Computed values

hexagonal Y3MnAl3Si2 (#189) by r2SCAN meta-GGA (remark: not the ground state; doubtful) → cell volume per atom 19.3 A^3/atom
SrMgCu10 (Pmmm), neutral Cu vacancy (site 3 of 5), 24-atom cell by r2SCAN meta-GGA → average outward displacement of the defect's nearest neighbors -0.023 Å, greatest distance moved by any host atom 0.134 Å
LaBiAl2O6 (Imm2), P substituting for O (site 2 of 3), 2.78% P by r2SCAN+D3(BJ) → net spin magnetisation per cell 1 μ_B, maximum local spin moment 0.258 μ_B
orthorhombic Ti2WMoS8 (#44), neutral sulfur monovacancy (V_S) (site 1 of 4), 24-atom cell by r2SCAN+D3(BJ) → average outward displacement of the defect's nearest neighbors -0.020 Å, greatest distance moved by any host atom 0.049 Å
monoclinic Mg2GaAl2 (#10) by r2SCAN meta-GGA → unit cell dimension a 4.506 Å, unit-cell edge length b 2.955 Å, lattice parameter c 7.222 Å, density 3.117 g/cc, average nearest-neighbour interatomic distance 2.792 Å, lattice parameter β (conventional cell) 107.4 degrees
tetragonal TaMo2 (110) (#123), 6.7 Å film by WC → DOS near E_F (about ±0.2 eV) 1.180 states/eV per atom
rhombohedral Ag3NO3Se (#161), bismuth-on-selenium substitution (Bi_Se), 1 in 4 by mTASK → net spin magnetisation per cell 1.001 μ_B, maximum local spin moment 0.152 μ_B
hexagonal ZrRhSn (#190), iridium-on-rhodium substitution (Ir_Rh) (9-fold site), 1 in 12 by optB88-vdW (remark: doubtful: it includes the strain energy of another functional's geometry) → substitution energy E_sub 0.16 eV
tetragonal HfTi2C2N (#107), neutral carbon monovacancy (V_C) (next to 4 Hf and 2 Ti), 30-atom cell, from the pure elements by SevenNet-l3i5 (machine-learned potential) → ΔE_f 1.06 eV
monoclinic In7PdSb8 (#8), close pair by r2SCAN meta-GGA (remark: doubtful) → binding energy E_b of the defect pair (negative for attraction) -0.053 eV
orthorhombic Sr2CaP4 (010) (#43), 8.6 Å film by GW (G₀W₀@PBEsol) → calculated band-gap energy 2.12 eV
orthorhombic Zr3NbC4 (#65), boron-on-carbon substitution (B_C) (next to 2 Nb and 4 Zr), 12.5% B by optB88-vdW → DOS near E_F (about ±0.4 eV) 0.214 states/eV per atom
MgCdSTe (R3m), (11-20) surface, 10.8 Å film by GGA-PBEsol → electron affinity χ 3.91 eV
Ir3Cu4Al3 (P2/m), (100) surface, 16.9 Å film by r2SCAN meta-GGA → surface formation energy 1.94 J/m^2
BaRhPdSb2 (P4/nmm), (100) surface, 7.0 Å film by optB88-vdW → DOS near E_F (about ±0.2 eV) 0.809 states/eV per atom
monoclinic RbCaBrI2 (010) (#11), 4.6 Å film by HSE06 hybrid DFT → calculated band-gap energy 5.06 eV
rhombohedral ScZr2Rh4Zn (11-20) (#166), 4.5 Å film by HSE06 hybrid DFT → DOS near E_F (about ±0.2 eV) 0.336 states/eV per atom
inverse Heusler Mn2CoGe (F-43m), neutral Mn-on-Ge antisite, 32-atom cell by GGA-PBEsol (remark: doubtful) → DOS near E_F (about ±0.4 eV) 0.763 states/eV per atom, electron spin polarization in an energy window around E_F 61.54 %, net spin magnetisation per cell 27 μ_B, maximum local spin moment 2.955 μ_B
orthorhombic InAl3P3As (#38), sulfur-on-phosphorus substitution (S_P) (next to 3 Al and 1 In), 1 in 12 by r2SCAN meta-GGA → unit cell dimension a 3.960 Å, unit-cell edge length b 8.036 Å, lattice parameter c 11.19 Å, average nearest-neighbor distance at the 4-coordinate dopant site 2.490 Å, relative change in volume per atom -0.343 %
SrMgPdSi2 (I-4m2), Pt substituting for Pd, 1 in 5 by HSEsol → DOS near E_F (about ±0.4 eV) 0.275 states/eV per atom
In5AlAs6 (P31m), neutral In vacancy (site 1 of 2), 36-atom cell, from the pure elements by MS-PBEl (remark: doubtful: it includes the strain energy of another functional's geometry) → ΔE_f 3.29 eV
cubic V2Al3 (001) (#213), 11.6 Å film by HSEsol → calculated band-gap energy 0.00 eV
monoclinic Tl2RuCl2Br4 (001) (#12), 5.8 Å film by GGA-PBEsol → DOS near E_F (about ±0.2 eV) 0.578 states/eV per atom, electron spin polarization in an energy window around E_F -95.91 %, maximum local spin moment 1.221 μ_B
trigonal LiSrZnF6 (11-20) (#149), 5.1 Å film by DFT-LDA → DOS near E_F (about ±0.2 eV) 1.138 states/eV per atom